W₂Ni intermetallic (I4/mcm, no. 140) by HSE06 → mean atomic volume 13.9 Å^3/atom
magnesium indium oxide (MgIn₂O₄) (R3m, no. 160) by HSE06 → calculated electronic band gap 2.90 eV
Mo₃Al intermetallic (Cmcm, no. 63) by LDA (VWN) → density of states within about 0.2 eV of the Fermi energy 0.929 states/eV per atom
copper rhodium sulfide (CuRhS₂) (P3̄m1, no. 164) by HSE06 → mean atomic volume 15.2 Å^3/atom
aluminum chloride (AlCl₃) (R3̄, no. 148), under 6 GPa pressure by LDA → lowest zone-center optical phonon frequency (negative if imaginary) 142.7 cm^-1
TiAl3-type Pd₃V, strained +4.5% in shear between [100] and [001] by PBEsol → density of states within about 0.2 eV of the Fermi energy 0.834 states/eV per atom, average electron speed at the Fermi level 2.876 10⁵ m/s, spin polarization ratio near the Fermi energy 19.01 %, largest atomic spin magnetic moment 0.310 μB, E_strain 11.25 meV/atom, shear stress τ 5.685 GPa
Cs2AgAuTe2 (P-6m2) by BEEF-vdW → lowest zone-center optical phonon frequency (negative if imaginary) 28.02 cm^-1
In₃BAl₂Sb₆ (Pmm2, no. 25) by SevenNet-0 (machine-learned potential) → G_H 11.90 GPa, Young's modulus E in the Hill approximation 32.69 GPa, ν_H 0.374, hardness (Vickers, empirical estimate) 1.797 GPa, longitudinal sound velocity v_l (polycrystalline) 3.393 km/s, polycrystalline transverse sound velocity 1.524 km/s